r2SCAN meta-GGA gives monoclinic nickel diselenite (NiSe2O5) (space group C2/c) a largest local magnetic moment (spin contribution) of 1.702 μB.
r2SCAN+D3(BJ) predicts that a free-standing 2D crystal of rhombohedral ordered In0.5Ga0.5S0.5Te0.5 (space group R3m) (2 ML) has an average electron effective mass of 0.19 mₑ.